{"compound": "wurtzite Al0.75Sc0.25N:Zr with 6.25% cation-site substitution and 2.08% of cation sites vacant for charge compensation", "system": "(0001) film, equibiaxial strain -1%, one SQS realization, cell contents Al32Sc12Zr3N48", "method": "r²SCAN+rVV10", "effective coordination number of Al": 4.0, "average bond length l_av of Al [Å]": 1.895, "effective coordination number of Sc": 4.0, "average bond length l_av of Sc [Å]": 2.074, "effective coordination number of Zr": 4.4, "average bond length l_av of Zr [Å]": 2.097}
{"compound": "HfSiO4", "space_group": "I41/amd", "system": "N on O's site next to interstitial H, charge 0, C1 symmetry, atom: the defect's H, with 1 N and 1 Hf as neighbours", "method": "DFT-r2SCAN", "maximum eigenvalue of the atom's 3×3 on-site Hessian block (all other atoms frozen) [eV/Å²]": 39.5, "on-site force constant along the intermediate principal axis (all other atoms fixed) [eV/Å²]": 4.58, "self-force constant along the softest principal axis with the rest of the lattice frozen [eV/Å²]": 2.10, "decrease in harmonic zero-point energy on replacing hydrogen with deuterium [meV]": 91}
{"compound": "aqueous conversion of [Cu(C5H5N)(H2O)2]⁺ (distorted T-shaped, singlet, ligand bound by 1 ring N) to [Cu(C5H5N)(H2O)]⁺ (linear, singlet, ligand bound by 1 ring N)", "system": "balanced by liquid water; ligand, in any protonation state: pyridine", "method": "r²SCAN-D4/SMD//B3LYP-D4 with no outer waters", "remark": "not checked against measurements", "ΔG° at 25 °C [kJ/mol]": 1.0}
{"compound": "C2H4_ad → 2 CH2_ad on W(110)", "method": "optB88-vdW//rev-vdW-DF2", "remark": "the same calculation in rev-vdW-DF2 missed its lab check", "energy barrier for the surface reaction from the adsorbed initial state [eV]": 0.82, "transition-state energy referenced to the vapor-phase reactant [eV]": -0.89}
{"compound": "bare Cu(111)", "system": "H2 adsorbed on a full inhibitor layer of ethanethiol (bound by EtSH → C2H5S* + ½ H2; 6.1 per nm²), 1.48 nm² cell", "method": "r²SCAN+rVV10", "change in the cell's dipole moment on adsorption (positive if its positive end points outward) [e Å]": 0.00, "ΔΦ [eV]": 0.01, "ΔE_ZPE of adsorption [eV]": 0.02, "entropy of adsorption in the harmonic approximation at 250 °C and 1 bar [J/(mol K)]": -38}
{"compound": "bare Ir(111)", "system": "reaction OMe* + H* → MeOH (ligand's removal by adsorbed hydrogen; following MeOH → OMe* + H*), 1.02 nm² cell", "method": "transition-state theory on r²SCAN+rVV10", "remark": "not checked against measurements", "common logarithm of the rate constant in s⁻¹ for going from the path's initial state over the barrier at 100 °C": 6.6, "common logarithm of the rate constant in s⁻¹ for going from the path's initial state over the barrier at 200 °C": 8.0, "common logarithm of the rate constant in s⁻¹ for going from the path's initial state over the barrier at 300 °C": 8.8, "common logarithm of the rate constant in s⁻¹ for going from the path's initial state over the barrier at 400 °C": 9.4}
{"compound": "bare AlN(11-20) surface", "system": "reaction NH3(g) → NH2* + H* (dissociative adsorption; NH2 goes to the Al atom and H to the N atom) at two bonded surface atoms (bare Al and bare N), 1.07 nm² simulation cell", "method": "transition-state theory on ωB97M-V//r²SCAN+rVV10", "remark": "r2SCAN+rVV10 missed its lab check on barriers", "log10 of the rate in s⁻¹ per unoccupied site for gas-phase reactant at 1 Torr crossing the barrier at 1100 °C": 4.6, "log10 of the rate in s⁻¹ per unoccupied site for gas-phase reactant at 1 Torr crossing the barrier at 1350 °C": 4.4, "log10 of the rate in s⁻¹ per unoccupied site for gas-phase reactant at 1 Torr crossing the barrier at 1600 °C": 4.2, "log10 of the rate constant in s⁻¹ from the adsorbed state at 1100 °C": 8.7, "log10 of the rate constant in s⁻¹ from the adsorbed state at 1350 °C": 9.5, "log10 of the rate constant in s⁻¹ from the adsorbed state at 1600 °C": 10.0}
{"compound": "bare Ru(0001) slab", "system": "surface Ru atom (bonded to H and 9 Ru; level with the adsorbate-free surface's top heavy atom; one of 7 alike) beside the adsorbed product of the step SiH2* → SiH* + H* (earlier: SiH4 dissociates at its bond to H, then the fragment gives H to the face), coverage 0.99 × 10¹⁴ cm⁻²", "method": "r²SCAN ΔSCF on r²SCAN+rVV10 geometries", "remark": "its lab check passed, but had no case like this; one H had left the Si atom beforehand, which the equation doesn't show; the product may have lower forms", "Ru 3d5/2 core-level binding energy (CLBE, Fermi-level reference, aligned to one measured peak) [eV]": 279.69, "ΔBE(Ru 3d5/2) vs. the substrate peak [eV]": -0.30, "initial-state Ru 3d5/2 chemical shift referenced to the substrate signal [eV]": -0.24, "final-state component of the Ru 3d5/2 CLS (referenced to the substrate line) [eV]": -0.06}
{"compound": "polar orthorhombic (Pca21) ZrO2 with Mg on 3.12% of the cation sites and compensating vacancies on 1.56% of the O sites", "system": "in-plane cell vectors of the polar phase's (111) plane scaled by +3% biaxial strain, own orientation of lowest energy, one special quasi-random Zr31MgO63 cell", "method": "HSE06 on r²SCAN+rVV10 geometries", "remark": "not checked against measurements; the polar phase is strongly distorted; the best-oriented polar phase is strongly distorted", "energy relative to the polar o-phase (Pca2_1) film [meV per formula unit]": 0.0}
{"compound": "the first transition state in the aqueous cleavage of the Si-N bond of Si(NH2)2F-NH2 (a cluster model of silicon nitride) by water (helped by H3PO4)", "system": "3 further explicit waters, etchant at 1 mol/L, associative path; at this point: Si-O forms", "method": "ωB97M-V/SMD//B3LYP-D4", "WBI(Si–N_leaving)": 0.57, "central Si atomic charge (IAO) [e]": 1.91, "q_IAO(leaving N) [e]": -0.81, "Wiberg bond index of the forming Si–O bond": 0.05}
{"compound": "anatase TiO2 (001), hydroxylated with 4.7 terminal OH per nm², at a HF coverage of 6.2 per nm²", "system": "in-plane supercell area: 1.28 nm2", "method": "r²SCAN+rVV10", "remark": "a rebuilt layer, which a real surface needn't reach; from a provisional projection", "average Ti-O back-bond ICOHP before surface modification (bonds that stay intact, surface Ti that receives 1 added F) [eV]": -4.72, "ICOHP_avg,after of retained Ti–O back bonds for surface Ti coordinated by 1 added F [eV]": -4.42}
{"compound": "Sn substituting for Si at the (112)[1-10] symmetric tilt grain boundary in C11b MoSi2", "system": "1.22 solute atoms per nm²", "method": "DFT-r2SCAN", "minimum Sn–Si separation [Å]": 2.59, "minimum Sn–Mo separation [Å]": 2.77, "Sn solute Bader net charge [e]": 0.33, "solute-induced expansion normal to the boundary (relative to the clean boundary) [Å]": 0.03}
{"compound": "vanadium trialuminide", "space_group": "No. 139", "system": "chlorine interstitial, Al3Ti-type structure", "method": "DFT-r2SCAN", "remark": "a host atom left its site as it relaxed", "defect relaxation volume (256-site supercell) [Å3]": 26.3, "minimum interatomic distance between the defect atom and Al [Å]": 2.08}
{"compound": "Hf(NMe2)4 adsorbed on bare Ta(110)", "system": "coverage 0.81 per nm², intact", "method": "vdW-DF2", "shortest N-Ta bond length between adsorbate and surface [Å]": 2.33}
{"compound": "pristine C54 TiSi2(001)", "system": "surface Ti atom (bonded to 7 Si, and to Cl of the adsorbate; 0.1 Å above the adsorbate-free surface's top heavy atom) beside reacted HCl (split into Cl (on Ti) and H (on Si and Ti)), coverage 0.64 × 10¹⁴ cm⁻²", "method": "r²SCAN ΔSCF on r²SCAN+rVV10 geometries", "remark": "its lab check passed, but had no case like this; the thin slab distorts; the surface is metastable, as it has a lower form; includes a rearrangement of the slab; its calibration, in a metal, may not carry over; other products may be lower", "Ti 2p3/2 core-level binding energy (CLBE, Fermi-level reference, aligned to one measured peak) [eV]": 454.05}
{"compound": "H-covered Si(001)-2×1, strained by −1.5% in its plane", "system": "reaction BH3(g) + H* → BH2* + H2(g) (exchange with a surface group; the two bonds swap partners) at a surface Si atom, 2.29 nm² cell", "method": "HSE06-D3(BJ)//r²SCAN+rVV10", "remark": "not checked against measurements", "precursor-state adsorption energy before reaction (negative = bound) [eV]": -0.93, "E(separated products) − E(separated reactants) [eV]": -0.05, "reaction energy to the adsorbed product state, referenced to the separated reactants, before desorption [eV]": -0.09, "ΔE_des of the gaseous product [eV]": 0.04}